Calculated properties

compound & symmetry & method & result \\
\hline
Sr3Fe2O5F2 & I4/mmm & r2SCAN+U & shear modulus of elasticity 49 GPa; elastic modulus 130 GPa \\
PbIn6Hf(BO3)8 & R-3 & DFT-r2SCAN & calculated band gap 2.96 eV \\
MoTc2Si & Fm-3m & DFT-r2SCAN & net spin moment 0.00 μ_B/atom \\
Mg8SbTe6I & Pmn21 & r2SCAN+rVV10 & ΔH_f -0.93 eV per atom \\
wadeite-type K2HfSi3O9 & - & DFT-PBEsol & net spin moment 0.00 μ_B/atom \\
Cu-Be-Zn compound CuBe7Zn4 & R-3m & DFT-r2SCAN & K_0 124 GPa \\
MnIn23As8Se23Br & Cm & r2SCAN+rVV10 & E_compound − E_competing phases 26 meV atom⁻¹; density of states at the Fermi energy 0.00 per eV per atom \\
SbO2(OH)·H2O & P21 & r2SCAN+rVV10 & ΔH_f -1.26 eV per atom \\